SrIrSn5 [P4/mmm]
functional: r2SCAN meta-GGA
ε1 at 633 nm: -2.4
absorptive part ε2 of the complex permittivity for 633 nm light: 26

HfCoAl3 [Pnma]
functional: r2SCAN meta-GGA
ε1 at 633 nm: 3.3
absorptive part ε2 of the complex permittivity for 633 nm light: 18

La2IrAl3 [P6_3/mmc]
functional: r2SCAN meta-GGA
ε1 at 633 nm: 5.9
absorptive part ε2 of the complex permittivity for 633 nm light: 32

Ca2IrPdN [P4/mmm]
functional: r2SCAN meta-GGA
ε1 at 633 nm: -5.4
absorptive part ε2 of the complex permittivity for 633 nm light: 12

Ti2V3Ni [R-3m]
functional: r2SCAN meta-GGA
ε1 at 633 nm: -5.8
absorptive part ε2 of the complex permittivity for 633 nm light: 28

Y5ScRh6 [Cmmm]
functional: r2SCAN meta-GGA
ε1 at 633 nm: -4.6
absorptive part ε2 of the complex permittivity for 633 nm light: 9.1

MgPd15Cu4 [P4/mmm]
functional: r2SCAN meta-GGA
ε1 at 633 nm: -13
absorptive part ε2 of the complex permittivity for 633 nm light: 18

Ca3Pt2Ge3 [Cmcm]
functional: r2SCAN meta-GGA
ε1 at 633 nm: 4.4
absorptive part ε2 of the complex permittivity for 633 nm light: 12

MoCoP2 [Pnma]
functional: r2SCAN meta-GGA
ε1 at 633 nm: 9.9
absorptive part ε2 of the complex permittivity for 633 nm light: 19

AgAl4 [I4/mmm]
functional: r2SCAN meta-GGA
ε1 at 633 nm: -33
absorptive part ε2 of the complex permittivity for 633 nm light: 34

SbAs3 [Pmm2]
functional: r2SCAN meta-GGA
ε1 at 633 nm: 4.7
absorptive part ε2 of the complex permittivity for 633 nm light: 25

CaYIr4Ge4 [P4/mmm]
functional: r2SCAN meta-GGA
ε1 at 633 nm: 3.5
absorptive part ε2 of the complex permittivity for 633 nm light: 15

CaCuSi [I4_1md]
functional: r2SCAN meta-GGA
ε1 at 633 nm: -7.4
absorptive part ε2 of the complex permittivity for 633 nm light: 15

La3Si5 [Cmcm]
functional: r2SCAN meta-GGA
ε1 at 633 nm: 4.0
absorptive part ε2 of the complex permittivity for 633 nm light: 16

La2Rh3Pt [R-3m]
functional: r2SCAN meta-GGA
ε1 at 633 nm: -8.6
absorptive part ε2 of the complex permittivity for 633 nm light: 26

Ta2Ru3Ga [P4/mmm]
functional: r2SCAN meta-GGA
ε1 at 633 nm: 16
absorptive part ε2 of the complex permittivity for 633 nm light: 21

Bi3OTe3 [P6_3/m]
functional: r²SCAN+rVV10
ε1 at 633 nm: 17
absorptive part ε2 of the complex permittivity for 633 nm light: 9.2

Ni6B2P [Immm]
functional: r2SCAN meta-GGA
ε1 at 633 nm: -2.9
absorptive part ε2 of the complex permittivity for 633 nm light: 18

La6N2Se3S [C2/m]
functional: r2SCAN meta-GGA
ε1 at 633 nm: 0.46
absorptive part ε2 of the complex permittivity for 633 nm light: 1.8

Bi9I2 [P2_1/m]
functional: r²SCAN+rVV10
ε1 at 633 nm: 18
absorptive part ε2 of the complex permittivity for 633 nm light: 26

Hf5TiN5 [C2/m]
functional: r2SCAN meta-GGA
ε1 at 633 nm: -5.9
absorptive part ε2 of the complex permittivity for 633 nm light: 11

Sc5Cu4Ga [P4/mmm]
functional: r2SCAN meta-GGA
ε1 at 633 nm: -1.8
absorptive part ε2 of the complex permittivity for 633 nm light: 11

Ta3V3Rh2 [R32]
functional: r2SCAN meta-GGA
ε1 at 633 nm: -8.1
absorptive part ε2 of the complex permittivity for 633 nm light: 43

HfCoIn [Cmcm]
functional: r2SCAN meta-GGA
ε1 at 633 nm: 2.7
absorptive part ε2 of the complex permittivity for 633 nm light: 22

Ba2SrGe6 [Immm]
functional: r2SCAN meta-GGA
ε1 at 633 nm: 12
absorptive part ε2 of the complex permittivity for 633 nm light: 12

Ca3Pt7Au2 [R-3m]
functional: r2SCAN meta-GGA
ε1 at 633 nm: -8.6
absorptive part ε2 of the complex permittivity for 633 nm light: 23

CaAu4Zn [Cmcm]
functional: r2SCAN meta-GGA
ε1 at 633 nm: -18
absorptive part ε2 of the complex permittivity for 633 nm light: 12

Mg4NiIr [P4/mmm]
functional: r2SCAN meta-GGA
ε1 at 633 nm: -2.5
absorptive part ε2 of the complex permittivity for 633 nm light: 15

Sr2AlSi3 [Imm2]
functional: r2SCAN meta-GGA
ε1 at 633 nm: 0.90
absorptive part ε2 of the complex permittivity for 633 nm light: 10

BiCrS2 [R-3m]
functional: r2SCAN meta-GGA
ε1 at 633 nm: 9.8
absorptive part ε2 of the complex permittivity for 633 nm light: 10

CaY2Zn2 [Cmcm]
functional: r2SCAN meta-GGA
ε1 at 633 nm: -1.8
absorptive part ε2 of the complex permittivity for 633 nm light: 15

SrNi2Si [P63/mmc]
functional: r2SCAN meta-GGA
ε1 at 633 nm: -0.47
absorptive part ε2 of the complex permittivity for 633 nm light: 10